Calculated properties

Crystal & Symmetry & Method & Remark & Conduction-band effective mass [m0] \\
\hline
RbSr2O6At & R-3 & HISS+SOC & - & 0.69 \\
Al3BP3Sb & Amm2 & AK13 & doubtful & 0.43 \\
MgPb3Sn2Te6 & C2/m & DFT (LDA) & - & 0.18 \\
InAlGa2As2Sb2 & Pm & DFT-HSE06 & - & 0.08 \\